Computed values

Cu2SnSTe2 (Imm2) was studied in r2SCAN+SOC, where its density of states within about 0.4 eV of the Fermi level equals 0.227 states/eV per atom.
Within r²SCAN, ZnCdTaN3 (zinc cadmium tantalum nitride) (Cm, no. 8) (m/n superlattice, m = 1, n = 1) is found to have a hole mass (harmonic mean over directions) of 1.356 m_e.
Within GGA-PBEsol, Ce2IrPtSi2 (Imm2) (1 + 1 superlattice) is found to have a volume of 20 Å³ per atom.
Within SevenNet-0 (machine-learned potential), intermetallic NiAgIn4 (P4/nbm, no. 125) (m/n superlattice, m = 1, n = 1) (remark: doubtful: it relaxed to a cell whose proportions differ from the given one's by over 8%) is found to have a bulk modulus of 59 GPa.
Within PBEsol+SOC, Ti2SeS (P-6m2) (1 + 1 superlattice) is found to have a calculated band gap of 0.0 eV.
InBiTe2 (indium bismuth telluride) (R-3m, no. 166) was studied in GGA-PBEsol, where its elastic constant C44 equals 40.95 GPa, its Poisson's ratio (Hill average) equals 0.248, its longitudinal speed of sound in a polycrystal equals 3.019 km/s, its transverse speed of sound in a polycrystal equals 1.748 km/s and its elastic Debye temperature equals 181.6 K.
Within PBEsol+D3(BJ), a sheet of GaTeSiAs (two layers, turned 180°, Te over Si) is found to have a calculated smallest direct gap of 0.944 eV.
Within EAM (force field), Ti2Pt2CuPdAu2 (P-4m2, no. 115) (m/n superlattice, m = 1, n = 1) is found to have a shear modulus (Hill average) of 36.35 GPa, a Young's modulus (Hill average) of 101.8 GPa, a Poisson's ratio (Hill average) of 0.400, a longitudinal speed of sound in a polycrystal of 3.960 km/s, a transverse speed of sound in a polycrystal of 1.616 km/s and an elastic Debye temperature of 217.7 K.